Simulation summary

compound & case & theory & remark & result \\
\hline
the reaction Si3H8* → SiH3SiH2SiH2* + H* on Si-terminated MnP-type RhSi(011) (axes b < a < c) precovered with 4.4 PF3 per nm² & 1.58 nm² cell & harmonic transition-state theory on optB88-vdW//rev-vdW-DF2 & the same calculation in rev-vdW-DF2 missed its lab check on clean surfaces' barriers; the saddle has no imaginary mode on a rigid slab & common logarithm of the rate constant of the back reaction in s⁻¹ per site, at 300 °C and unit coverages 8.9 \\
the reaction RhO(Cp)* → RhO* + (Cp)* on Rh(100) & - & harmonic transition-state theory on optB88-vdW//rev-vdW-DF2 & the same calculation in rev-vdW-DF2 missed its lab check on barriers & common logarithm of the rate constant of the back reaction in s⁻¹ per site, at 300 °C and unit coverages 5.0 \\
reaction Ru(acac)* → Ru(CH$_3$C(O)CHC(CH$_2$)O)* + H* on Ru(10$\bar{1}$1) & acac: acetylacetonate & harmonic transition-state theory on rev-vdW-DF2 & this method missed its lab check on barriers & common logarithm of the rate constant of the back reaction in s⁻¹ per site, at 300 °C and unit coverages 6.8 \\
the reaction N2O* → N2* + O* on Mo(110) precovered with 1.7 PhEt per nm² & 1.75 nm² cell, PhEt: ethylbenzene & harmonic transition-state theory on rev-vdW-DF2 & this method missed its lab check on clean surfaces' barriers; the layer rearranges into a higher form than its reference, and a lower one may exist; the search may have missed a lower arrangement of the layer; no saddle was found on the path & common logarithm of the rate constant of the back reaction in s⁻¹ per site, at 300 °C and unit coverages -16.6; decadic logarithm of the reactive sticking coefficient at 300 °C in the absence of blocking by the layer 0.0 \\
the reaction AlH3* → AlH2* + H* on Pt(111) & - & harmonic transition-state theory on RPBE//rev-vdW-DF2 & a bond is so stretched that an adsorbate may be little more than its pieces & common logarithm of the rate constant of the back reaction in s⁻¹ per site, at 300 °C and unit coverages 9.8 \\
reaction Ni(CH2CHCH2)(Cp)* → Ni(cyclo[CCHCHCHCH])(CH2CHCH2)* + H* on Ni/Si-terminated NiSi(010) (axes b < a < c) & - & harmonic transition-state theory on rev-vdW-DF2 & this method missed its lab check on barriers; an adsorbate's ring lies on the surface, and has nearly left its metal; the barrier may be far too high, as the path may not begin at the reactant's lowest pose & common logarithm of the rate constant of the back reaction in s⁻¹ per site, at 300 °C and unit coverages -2.9 \\
reaction TiCpCl3* + SiH3* → TiCpCl2* + SiH3Cl* on Si-terminated C49-TiSi2(021) (axes a < c < b) & - & harmonic transition-state theory on optB88-vdW//rev-vdW-DF2 & the same calculation in rev-vdW-DF2 missed its lab check on barriers; the surface itself rearranges; only an estimate, as no saddle converged & common logarithm of the rate constant of the back reaction in s⁻¹ per site, at 300 °C and unit coverages -2.2 \\
surface reaction SiH$_3$Cl(ads) → SiH$_2$Cl(ads) + H(ads) on Co/Si-terminated CoSi(100) initially covered with PF$_3$ at 4.3 per nm² & supercell area of 1.17 nm² & harmonic transition-state theory on RPBE//rev-vdW-DF2 & - & common logarithm of the rate constant of the back reaction in s⁻¹ per site, at 300 °C and unit coverages 12.1; decadic logarithm of the reactive sticking coefficient at 300 °C in the absence of blocking by the layer -5.5 \\
reaction Co(acac)3* → Co(acac)2* + acac* on Al/Co-terminated CoAl(110) & acac: acetylacetonate & harmonic transition-state theory on RPBE//rev-vdW-DF2 & the program warned about an electronic state; DFT didn't follow the whole path & common logarithm of the rate constant of the back reaction in s⁻¹ per site, at 300 °C and unit coverages 4.2 \\
the reaction I2* → 2 I* on Mo/Si-terminated tetragonal MoSi2(110) & - & harmonic transition-state theory on RPBE//rev-vdW-DF2 & no saddle, as the path falls straight to the products; a reactant or product has no intact minimum & common logarithm of the rate constant of the back reaction in s⁻¹ per site, at 300 °C and unit coverages -2.2 \\
reaction SiH3Cl* → SiH3* + Cl* on Ni-terminated δ-Ni2Si(100) (axes b < a < c) precovered with 5.7 Cl per nm² & supercell area of 1.05 nm² & harmonic transition-state theory on r2SCAN+rVV10//rev-vdW-DF2 & the same calculation in rev-vdW-DF2 missed its lab check on clean surfaces' barriers; the barrier may be too high, as the path starts above the reactants' lowest state & common logarithm of the rate constant of the back reaction in s⁻¹ per site, at 300 °C and unit coverages 7.5; decadic logarithm of the reactive sticking coefficient at 300 °C in the absence of blocking by the layer 0.0 \\
AlH(CH$_3$)$_2$Cl* → AlH(CH$_3$)$_2$* + Cl* on θ-CuAl$_2$(101) (Al/Cu-terminated) & - & harmonic transition-state theory on rev-vdW-DF2 & this method missed its lab check on barriers & common logarithm of the rate constant of the back reaction in s⁻¹ per site, at 300 °C and unit coverages 10.3 \\
Langmuir–Hinshelwood step SiH$_4$* + I* → SiH$_3$* + HI* on I-precovered (5.9 I per nm²), Si-terminated Mo$_3$Si(110) & supercell area of 1.35 nm² & harmonic transition-state theory on optB88-vdW//rev-vdW-DF2 & the same calculation in rev-vdW-DF2 missed its lab check on clean surfaces' barriers; an adsorbed state may be short-lived & common logarithm of the rate constant of the back reaction in s⁻¹ per site, at 300 °C and unit coverages 6.3 \\
Ni(CO)$_4$(a) → Ni(CO)$_3$(a) + CO(a) at the Al-terminated Ni$_2$Al$_3$(10$\bar{1}$1) surface & - & harmonic transition-state theory on RPBE//rev-vdW-DF2 & a bond is so stretched that an adsorbate may be little more than its pieces & common logarithm of the rate constant of the back reaction in s⁻¹ per site, at 300 °C and unit coverages 2.8 \\
reaction Sc(Me-amd)Cp2* → Sc(Me-amd)(Cp)* + (Cp)* on Sc/Si-terminated ScSi(010) (axes c < a < b) & Me-amd: N,N'-dimethylacetamidinate & harmonic transition-state theory on rev-vdW-DF2 & this method missed its lab check on barriers & common logarithm of the rate constant of the back reaction in s⁻¹ per site, at 300 °C and unit coverages 4.3; log10 γ at 300 °C, γ = reaction probability per gas-surface collision 0.0 \\
reaction SiH4* + Cl* → SiH3* + HCl* on Si-terminated PtSi(011) (axes b < a < c) precovered with 6.3 Cl per nm² & supercell area of 1.58 nm² & harmonic transition-state theory on optB88-vdW//rev-vdW-DF2 & the same calculation in rev-vdW-DF2 missed its lab check on clean surfaces' barriers; the surface itself rearranges; only an estimate, as no saddle converged & common logarithm of the rate constant of the back reaction in s⁻¹ per site, at 300 °C and unit coverages 4.2 \\
the reaction SiCl* → Cl* + Si* on Si-terminated tetragonal WSi2(112) precovered with 12.1 O per nm² & 1.24 nm² cell & harmonic transition-state theory on optB88-vdW//rev-vdW-DF2 & the same calculation in rev-vdW-DF2 missed its lab check on clean surfaces' barriers; the surface itself rearranges; the layer rearranges into a higher form than its reference, and a lower one may exist; the barrier may be far too high, as the path may not begin at the reactant's lowest pose; the saddle has no imaginary mode on a rigid slab; may include a further rebuilding of the surface; the products may have a lower form, or attract & common logarithm of the rate constant of the back reaction in s⁻¹ per site, at 300 °C and unit coverages 6.0 \\
elementary step SiH$_2$Cl$_2$* → SiH$_2$Cl* + Cl* on the Cl-precovered (9.0 per nm²) Si-terminated CoSi$_2$(111) surface & supercell area of 1.12 nm² & harmonic transition-state theory on rev-vdW-DF2 & this method missed its lab check on clean surfaces' barriers; the surface itself rearranges; the layer rearranges into a higher form than its reference, and a lower one may exist; the barrier may be too high, as the path starts above the reactants' lowest state; may include a further rebuilding of the surface & common logarithm of the rate constant of the back reaction in s⁻¹ per site, at 300 °C and unit coverages -3.7 \\
elementary step SiH$_2$I$_2$* → SiH$_2$I* + I* on the I-precovered (6.5 per nm²) Si-terminated TaSi$_2$(10$\bar{1}$2) surface & supercell area of 1.53 nm² & harmonic transition-state theory on rev-vdW-DF2 & this method missed its lab check on clean surfaces' barriers; the surface itself rearranges; the layer rearranges into a higher form than its reference, and a lower one may exist; the barrier may be far too high, as the path may not begin at the reactant's lowest pose; the search may have missed a lower arrangement of the layer & common logarithm of the rate constant of the back reaction in s⁻¹ per site, at 300 °C and unit coverages 4.6 \\
reaction Ni(CH2CHCH2)(Cp)* → Ni(cyclo[CCHCHCHCH])(CH2CHCH2)* + H* on Al-terminated NiAl(100) & - & harmonic transition-state theory on r2SCAN+rVV10//rev-vdW-DF2 & the same calculation in rev-vdW-DF2 missed its lab check on barriers; an adsorbate's ring lies on the surface, and has nearly left its metal & common logarithm of the rate constant of the back reaction in s⁻¹ per site, at 300 °C and unit coverages -5.0 \\
dissociation of adsorbed CH$_3$CH$_2$CH$_3$ into adsorbed CH$_3$CH$_2$CH$_2$ and H on the Si/Ti-terminated Ti$_5$Si$_3$(0001) surface & - & harmonic transition-state theory on RPBE//rev-vdW-DF2 & the program warned about an electronic state & common logarithm of the rate constant of the back reaction in s⁻¹ per site, at 300 °C and unit coverages -5.3; log10 γ at 300 °C, γ = reaction probability per gas-surface collision -11.4 \\
SiH$_3$Cl* → SiH$_2$Cl* + H* step on CsCl-type RuSi(110) with Ru/Si termination and a CO precoverage of 6.2 nm⁻² & supercell area of 0.97 nm² & harmonic transition-state theory on rev-vdW-DF2 & this method missed its lab check on clean surfaces' barriers & common logarithm of the rate constant of the back reaction in s⁻¹ per site, at 300 °C and unit coverages 4.5; decadic logarithm of the reactive sticking coefficient at 300 °C in the absence of blocking by the layer -0.4 \\